DFT results

Within r2SCAN+rVV10, ordered HgTe₀.₂₅S₀.₇₅ in Pmn2₁ is found to have a mean Bader charge (Hg) of 0.49 e, a mean Bader charge (Te) of -0.17 e and a mean Bader charge (S) of -0.60 e.
La3Al3Si2 in Cmcm was studied in r2SCAN, where its mean Bader charge (La) equals 1.31 e and its mean Bader charge (Si) equals -2.30 e.
Within r2SCAN, Pb₃RuO₇ in Cmmm is found to have a mean Bader charge (Pb) of 1.79 e, a mean Bader charge (Ru) of 2.08 e and a mean Bader charge (O) of -1.06 e.
CaLaGaGe in Amm2 was studied in r2SCAN, where its mean Bader charge (Ca) equals 1.34 e, its mean Bader charge (La) equals 1.31 e, its mean Bader charge (Ga) equals -1.13 e and its mean Bader charge (Ge) equals -1.52 e.
Sc₅Ni₄Ge₆ in Immm was studied in r2SCAN, where its mean Bader charge (Sc) equals 1.55 e, its mean Bader charge (Ni) equals -0.48 e and its mean Bader charge (Ge) equals -0.97 e.
Within r2SCAN+rVV10, Na₃Sc₂TiTe₆ in C2/m is found to have a mean Bader charge (Na) of 0.85 e, a mean Bader charge (Sc) of 1.71 e, a mean Bader charge (Ti) of 1.49 e and a mean Bader charge (Te) of -1.24 e.
Ba₂AgAuZn in P2₁/m was studied in r2SCAN, where its mean Bader charge (Ba) equals 1.15 e, its mean Bader charge (Ag) equals -1.06 e, its mean Bader charge (Au) equals -1.06 e and its mean Bader charge (Zn) equals -0.17 e.
Co₂Al in Cmcm was studied in r2SCAN, where its mean Bader charge (Co) equals -0.96 e and its mean Bader charge (Al) equals 1.91 e.
TmSCl in Pmmn was studied in r2SCAN+rVV10, where its mean Bader charge (Tm) equals 2.04 e, its mean Bader charge (S) equals -1.31 e and its mean Bader charge (Cl) equals -0.73 e.
Within r2SCAN+rVV10, Rb₂CeCl₄F₂ in C2/m is found to have a mean Bader charge (Rb) of 0.89 e, a mean Bader charge (Ce) of 2.37 e, a mean Bader charge (Cl) of -0.69 e and a mean Bader charge (F) of -0.69 e.
Within r2SCAN, BaSr₆Zn₂ in C2/m is found to have a mean Bader charge (Ba) of 0.83 e, a mean Bader charge (Sr) of 0.60 e and a mean Bader charge (Zn) of -2.22 e.
Within r2SCAN+rVV10, TlAgTeO₃ in Iba2 is found to have a mean Bader charge (Tl) of 0.73 e, a mean Bader charge (Ag) of 0.64 e, a mean Bader charge (Te) of 2.24 e and a mean Bader charge (O) of -1.20 e.